Calculated properties

Within r²SCAN, CoZn6 (Cmmm) is found to have a plasma energy ħω_p of 3.73 eV, a Fermi-surface rms average of vF of 5.15 ×10⁵ m/s, a product of electrical resistivity ρ and carrier mean free path λ of 20.3 ×10⁻¹⁶ Ω m², a lowest free-carrier plasma energy of 2.65 eV, a largest principal value of ωp of 4.51 eV and a resistivity–mean free path product along the best axis of 14.2 ×10⁻¹⁶ Ω m².
C14H15NO2S (#2) was studied in r2SCAN+rVV10 shifted to the HSE06 gap, where its threshold energy for direct absorption of 1 per micrometer equals 4.16 eV, its computed absorption onset relative to the band gap equals 0.02 eV, its threshold energy for direct absorption of 10 per micrometer equals 4.22 eV, its direct absorption coefficient at 589 nm equals 0.00 per μm and its η_max of an ideal 0.5 μm thick solar cell (direct transitions only) equals 0.0 %.
IrNi (#12) was studied in r²SCAN, where its avg. Bader vol. (Ni) equals 9.9 Å³ and its avg. Bader vol. (Ir) equals 15.0 Å³.
ScZnAl (Imma) was studied in r²SCAN, where its Sc 3d PDOS at EF (states/eV/Sc atom) equals 1.45, its Zn 3d PDOS at EF (states/eV/Zn atom) equals 0.020 and its Al 3p PDOS at EF (states/eV/Al atom) equals 0.32.